| Compound | Symmetry | Method | Result |
|---|---|---|---|
| Mg5HfAu6 | C2/m, No. 12 | MACE-MPA-0 (machine-learned potential) | G_VRH 30.27 GPa; Young's modulus (Voigt–Reuss–Hill average) 80.24 GPa; Hill-averaged Poisson ratio 0.325; polycrystalline longitudinal sound velocity 3.242 km/s; polycrystalline transverse sound velocity 1.650 km/s; Debye temperature ΘD from the average sound velocity 208.4 K |
| Hf3Zn2In | P4/mmm | MACE-MPA-0 (machine-learned potential) | G_VRH 45.71 GPa; Young's modulus (Voigt–Reuss–Hill average) 119.5 GPa; single-crystal elastic constant C11 152.1 GPa; single-crystal elastic constant C12 64.23 GPa; single-crystal elastic constant C13 92.32 GPa; single-crystal elastic constant C33 130.0 GPa |
| Ca3Bi2Sb | P6_3/mcm, No. 193 | MACE-MPA-0 (machine-learned potential) | G_VRH 20.23 GPa; Young's modulus (Voigt–Reuss–Hill average) 51.25 GPa; single-crystal elastic constant C11 59.42 GPa; single-crystal elastic constant C12 26.49 GPa; single-crystal elastic constant C13 11.32 GPa; single-crystal elastic constant C33 120.2 GPa |
| NaTl2CrCl6 | P-3m1, No. 164 | DFT (PBEsol) | G_VRH 6.67 GPa; Young's modulus (Voigt–Reuss–Hill average) 16.56 GPa; single-crystal elastic constant C11 26.86 GPa; single-crystal elastic constant C12 9.06 GPa; single-crystal elastic constant C13 0.98 GPa; single-crystal elastic constant C33 22.37 GPa |
| Sc2Te3 | C2/m, No. 12 | PET-MAD-S 1.6 (machine-learned potential) | G_VRH 28.49 GPa; Young's modulus (Voigt–Reuss–Hill average) 69.12 GPa; Hill-averaged Poisson ratio 0.213; polycrystalline longitudinal sound velocity 3.874 km/s; polycrystalline transverse sound velocity 2.339 km/s; Debye temperature ΘD from the average sound velocity 247.4 K |
| Cs4Sn2Br3ClI4 | C2/m, No. 12 | PET-OMAD-S+D3(BJ) (machine-learned potential) | G_VRH 4.73 GPa; Young's modulus (Voigt–Reuss–Hill average) 13.00 GPa; highest Γ-point phonon frequency of the simulation cell 206.7 1/cm; enthalpy of mixing ΔH_mix from the I4/mmm end members Cs2SnCl2I2 and Cs2SnBr2I2 0.644 meV atom⁻¹; Hill-averaged Poisson ratio 0.373; polycrystalline longitudinal sound velocity 2.287 km/s |
| Zr6O3N | R3 | MACE-MPA-0 (machine-learned potential) | G_VRH 84.19 GPa; Young's modulus (Voigt–Reuss–Hill average) 220.6 GPa; highest Γ-point phonon frequency of the simulation cell 484.4 1/cm; enthalpy of mixing ΔH_mix from the R-3c end members Zr3O2 and Zr3N2 2.775 meV atom⁻¹; Hill-averaged Poisson ratio 0.310; polycrystalline longitudinal sound velocity 6.696 km/s |
| CoIrSb2O8 | P-1 | PET-OMat-S (machine-learned potential) | G_VRH 70.75 GPa; Young's modulus (Voigt–Reuss–Hill average) 169.2 GPa; highest Γ-point phonon frequency of the simulation cell 762.9 1/cm; Hill-averaged Poisson ratio 0.196; polycrystalline longitudinal sound velocity 5.056 km/s; polycrystalline transverse sound velocity 3.109 km/s |
| Ti4CoSn | P4/mcc | PET-OMat-S (machine-learned potential) | G_VRH 35.05 GPa; Young's modulus (Voigt–Reuss–Hill average) 94.91 GPa; single-crystal elastic constant C11 147.6 GPa; single-crystal elastic constant C12 113.9 GPa; single-crystal elastic constant C13 61.90 GPa; single-crystal elastic constant C33 204.8 GPa |
| TaVGa | Imma, No. 74 | PET-OMat-S (machine-learned potential) | G_VRH 87.31 GPa; Young's modulus (Voigt–Reuss–Hill average) 225.0 GPa; Hill-averaged Poisson ratio 0.288; polycrystalline longitudinal sound velocity 5.199 km/s; polycrystalline transverse sound velocity 2.836 km/s; Debye temperature ΘD from the average sound velocity 378.7 K |
| Zn3GeTe2F6 | C2, No. 5 | DFT (PBEsol) | G_VRH 19.85 GPa; Young's modulus (Voigt–Reuss–Hill average) 51.35 GPa; Hill-averaged Poisson ratio 0.293 |
| Mg3PtPd | Cmcm, No. 63 | PET-MAD-S 1.6 (machine-learned potential) | G_VRH 20.82 GPa; Young's modulus (Voigt–Reuss–Hill average) 57.49 GPa; Hill-averaged Poisson ratio 0.381; polycrystalline longitudinal sound velocity 3.802 km/s; polycrystalline transverse sound velocity 1.670 km/s; Debye temperature ΘD from the average sound velocity 219.8 K |
| Ba2Zr3O8 | C2/m, No. 12 | r2SCAN meta-GGA | G_VRH 40.78 GPa; Young's modulus (Voigt–Reuss–Hill average) 108.7 GPa; Hill-averaged Poisson ratio 0.333; polycrystalline longitudinal sound velocity 5.607 km/s; polycrystalline transverse sound velocity 2.805 km/s; Debye temperature ΘD from the average sound velocity 366.7 K |
| MgTa2Se3S | Pmn21 | DFT (PBEsol) | G_VRH 50.44 GPa; Young's modulus (Voigt–Reuss–Hill average) 125.6 GPa; highest Γ-point phonon frequency of the simulation cell 399.4 1/cm; enthalpy of mixing ΔH_mix from the Pnnm end members MgTa2S4 and MgTa2Se4 7.523 meV atom⁻¹; Hill-averaged Poisson ratio 0.245; polycrystalline longitudinal sound velocity 4.333 km/s |
| GaAlSTe2 | Cc, No. 9 | PET-OMAD-S (machine-learned potential) | G_VRH 17.25 GPa; Young's modulus (Voigt–Reuss–Hill average) 41.69 GPa; highest Γ-point phonon frequency of the simulation cell 452.4 1/cm; Hill-averaged Poisson ratio 0.208; polycrystalline longitudinal sound velocity 3.209 km/s; polycrystalline transverse sound velocity 1.948 km/s |
| TiSn3S3Se5 | Pm, No. 6 | rVV10 | G_VRH 15.78 GPa; Young's modulus (Voigt–Reuss–Hill average) 41.16 GPa; Hill-averaged Poisson ratio 0.304 |
| CoCu | R3m | EAM (force field) | G_VRH 59.20 GPa; Young's modulus (Voigt–Reuss–Hill average) 155.7 GPa; single-crystal elastic constant C11 249.1 GPa; single-crystal elastic constant C12 102.7 GPa; single-crystal elastic constant C13 75.45 GPa; single-crystal elastic constant C33 256.1 GPa |
| Ag3I2ClBr6 | C2/m | DFT (PBEsol) | G_VRH 4.65 GPa; Young's modulus (Voigt–Reuss–Hill average) 13.02 GPa; highest Γ-point phonon frequency of the simulation cell 170.0 1/cm; enthalpy of mixing ΔH_mix from the C2/m end members AgIBr2 and AgClBr2 4.874 meV atom⁻¹; Hill-averaged Poisson ratio 0.401; polycrystalline longitudinal sound velocity 2.325 km/s |
| RbPdF6 | R-3m, No. 166 | PET-MAD-S 1.6 (machine-learned potential) | G_VRH 9.94 GPa; Young's modulus (Voigt–Reuss–Hill average) 26.27 GPa; single-crystal elastic constant C11 42.83 GPa; single-crystal elastic constant C12 21.36 GPa; single-crystal elastic constant C13 10.58 GPa; single-crystal elastic constant C33 49.61 GPa |
| La3YBi4 | Cmmm | PET-OMat-S (machine-learned potential) | G_VRH 22.85 GPa; Young's modulus (Voigt–Reuss–Hill average) 59.06 GPa; highest Γ-point phonon frequency of the simulation cell 137.9 1/cm; Hill-averaged Poisson ratio 0.292; polycrystalline longitudinal sound velocity 3.158 km/s; polycrystalline transverse sound velocity 1.711 km/s |
| Sc2PdAu | P4/mmm, No. 123 | MACE-MPA-0 (machine-learned potential) | G_VRH 33.60 GPa; Young's modulus (Voigt–Reuss–Hill average) 89.27 GPa; single-crystal elastic constant C11 124.0 GPa; single-crystal elastic constant C12 69.31 GPa; single-crystal elastic constant C13 70.35 GPa; single-crystal elastic constant C33 113.9 GPa |
| Na3TeH | Pm-3m, No. 221 | rVV10 | G_VRH 18.42 GPa; Young's modulus (Voigt–Reuss–Hill average) 44.52 GPa; single-crystal elastic constant C11 48.28 GPa; single-crystal elastic constant C12 14.02 GPa; single-crystal elastic constant C44 19.34 GPa; Hill-averaged Poisson ratio 0.208 |
| Ca2H3Br | P-3m1, No. 164 | PET-OMat-S (machine-learned potential) | G_VRH 26.40 GPa; Young's modulus (Voigt–Reuss–Hill average) 65.37 GPa; Hill-averaged Poisson ratio 0.238; polycrystalline longitudinal sound velocity 5.095 km/s; polycrystalline transverse sound velocity 2.987 km/s; Debye temperature ΘD from the average sound velocity 397.5 K |
| Zn2SSe | I-42d, No. 122 | Stillinger-Weber (force field) | G_VRH 35.23 GPa; Young's modulus (Voigt–Reuss–Hill average) 92.76 GPa; single-crystal elastic constant C11 122.8 GPa; single-crystal elastic constant C12 69.46 GPa; single-crystal elastic constant C13 63.96 GPa; single-crystal elastic constant C33 118.5 GPa |